Simulation summary

With r2SCAN+rVV10 with HSE06 band edges, we obtain for the cation-ordered rock-salt Li3NbO4(110)/double perovskite Ca3WO6(10-1) heterojunction a valence band step from Ca3WO6 to Li3NbO4 of -0.106 eV and a conduction band step from Ca3WO6 to Li3NbO4 of 0.758 eV.

Calculations on IrSi on CdZnTe2(001) with r2SCAN with HSE06 band edges (remark: this method failed a lab check: a barrier's change between two contacts on one III–V crystal; this method failed a lab check: a barrier's change between two nitrides or other such compounds on Si or Ge) yield a Schottky barrier Φn of 0.776 eV and a Schottky barrier Φp of 0.701 eV.

With r2SCAN+rVV10, we obtain for stannite-type Cu2CdGeTe4(001) grown on SiC(100) [F-43m] a closest atomic contact across the interface of 2.08 Å and an interface dipole barrier of -1.32 eV.

Calculations on YMgSn2 intermetallic in I-42m with r²SCAN yield a net magnetic moment μ of 0.00 μB/atom.

With r²SCAN, we obtain for tetragonal TaRu a ρ of 14.89 g/cc, a formation energy ΔEcp relative to the most competing phases of 76 meV per atom, a cohesive energy Ec of 7.48 eV per atom and a DOS(EF) of 0.92 per eV per atom. Measurements on it find a density of 14.83 g/cm³ (L1_0).

With r2SCAN+rVV10, we obtain for orthorhombic SrSn(010) grown on monoclinic SrGeO3(11-1) (remark: this method failed a lab check: work of separation) an interfacial work of separation of 0.644 J m-2.

With r2SCAN+rVV10, we obtain for monoclinic MgWO4(010) grown on tetragonal CuGaSe2(101) an interfacial work of separation of 0.404 J m-2, a closest atomic contact across the interface of 2.01 Å and an interface dipole barrier of -0.528 eV.

Calculations on a Pt3Rh gate on a-SiO2 with r2SCAN with HSE06 band edges (remark: a learned potential made the glass; doubtful) yield a Schottky barrier Φp of 4.07 eV.

With r2SCAN+rVV10 with HSE06 band edges, we obtain for the tetragonal Sr4As2O(101)/rhombohedral Al2O3(0001) heterojunction a valence band step from Al2O3 to Sr4As2O of 2.91 eV and a conduction band step from Al2O3 to Sr4As2O of -3.54 eV.

Calculations on the B1 LiF(100)/tetragonal Bi2OS2(001) heterojunction with r2SCAN+rVV10 with HSE06 band edges yield a valence band step from Bi2OS2 to LiF of -4.07 eV and a conduction band step from Bi2OS2 to LiF of 6.84 eV.

Calculations on bct In(101) grown on hexagonal LaCu2(10-11) with r2SCAN+rVV10 yield an interfacial work of separation of 1.96 J m-2, a closest atomic contact across the interface of 2.63 Å and a contact potential difference (CPD) of 0.869 eV.

Calculations on P4/nmm ZrSiSe(001) on Fm-3m SrO(100) with r2SCAN+rVV10 yield a closest atomic contact across the interface of 3.25 Å and an interface dipole barrier of 0.966 eV.

With r2SCAN+rVV10, we obtain for hexagonal TaSi2(10-10) grown on tetragonal WSi2(001) an interfacial work of separation of 3.39 J m-2, a closest atomic contact across the interface of 2.32 Å and a contact potential difference (CPD) of -0.786 eV.

With r²SCAN, we obtain for the thallium zirconium oxide Tl2ZrO3 in Pnma (remark: with spin-orbit coupling) a formation energy ΔEcp relative to the most competing phases of 46 meV per atom.

Calculations on Pd(001)/CaF2(110) with r2SCAN+rVV10 with HSE06 band edges yield a Schottky barrier Φn of 4.84 eV.

Calculations on the monoclinic MgGeO3(010)/chalcopyrite-type CuPN2(110) heterojunction with r2SCAN+rVV10 with HSE06 band edges yield a valence band step from CuPN2 to MgGeO3 of -2.44 eV and a conduction band step from CuPN2 to MgGeO3 of -1.14 eV.